When carbon incorporated on the oxygen sublattice neighboring yttrium incorporated on the hafnium sublattice in baddeleyite-type hafnium oxide (charge 0, spin 1/2, on the O site with 3 Hf at a mean 2.08 Å, about C1 symmetry, nucleus: O with 3 Hf at 2.04 to 2.13 Å, 2.71 Å from the atom with the most spin) is calculated with PBEsol on HSE06 geometries, the ¹⁷O Fermi contact term is -7.57 MHz, the anisotropic ¹⁷O hyperfine coupling constant b (A∥ = a + 2b) is -4.66 MHz and the integrated spin magnetization in the atom's Voronoi volume is 0.038 electrons.